DFT results

Mg5SiSb2 (I-4m2); r2SCAN; density 3.11 g/cm³; cohesive energy 2.67 eV/atom
PtIn3 (Immm); r2SCAN; density 9.49 g/cm³; energy above competing phases 28 meV/atom; cohesive energy 3.64 eV/atom; states at Fermi level 0.32 per eV per atom
LiCuZnCrO4 (P2/m); r2SCAN+U; gain of a spin spiral over the lowest collinear order 0.3 meV per magnetic atom
NaCuMn2Se3 (Cmcm); HSE06; calculated band gap 1.65 eV
AlPO4 (P-1); DD-RSH-CAM; calculated excess of the least direct gap over the band gap by DD-RSH-CAM 0.00 eV
Cs2Fe2HfO3(PO4)2 (R32); HSE06; magnetic moment 0.00 μB per atom
Ge2TcO6 (P-31m), (21-30) surface plane; r2SCAN; surface energy 1.60 J/m²
RuOs2O6 (P4_2/mnm); r2SCAN; density 10.08 g/cm³; energy above competing phases -2 meV/atom; cohesive energy 5.52 eV/atom; states at Fermi level 0.38 per eV per atom
MgCo2MnO4 (Pm); r2SCAN+U; volume 12.3 Å³ per atom
TlAgCd2O4 (P4/mmm); r2SCAN; density 9.28 g/cm³; cohesive energy 3.12 eV/atom; states at Fermi level 0.231 per eV per atom
Sc2MnCo3 (P6_3/mmc); r2SCAN+rVV10; volume 14.2 Å³ per atom
Mn2CrS3 (Ibam); r2SCAN; largest atomic moment 4.07 μB; magnetisation 0.00 T; lead of parallel spins over the best other order -183 meV per magnetic atom